Formula	Symmetry	System	Method	Phonon contribution to the electrical resistivity at 77 K (Ziman formula) [μΩ cm]
Na2Au3Ge	R-3m	-	the Boltzmann equation for a metal (r2SCAN, scaled by Ziman's formula, with PBEsol's spin-orbit correction)	3.55
Zr2SiSb3	P-4m2	-	the Boltzmann equation for a metal (r2SCAN, scaled by Ziman's formula, with PBEsol's spin-orbit correction)	5.05
Ca3Pt3Al	Cmcm	-	the Boltzmann equation for a metal (r2SCAN, scaled by Ziman's formula, with PBEsol's spin-orbit correction)	5.21
NaPtGe2As	I4mm	spin-orbit: if heavy	the Boltzmann equation for a metal (r2SCAN, scaled by Ziman's formula, with PBEsol's spin-orbit correction)	10.61
SrBi3	Pm-3m	-	the Boltzmann equation for a metal (r2SCAN, scaled by Ziman's formula, with PBEsol's spin-orbit correction)	22.59
GaHf3N2	P63/mmc	-	the Boltzmann equation for a metal (r2SCAN, scaled by Ziman's formula, with PBEsol's spin-orbit correction)	8.55
ScHf4N4	I4/m	-	the Boltzmann equation for a metal (r2SCAN, scaled by Ziman's formula, with PBEsol's spin-orbit correction)	3.46
PtAg8	I4/mmm	-	the Boltzmann equation for a metal (r2SCAN, scaled by Ziman's formula, with PBEsol's spin-orbit correction)	0.66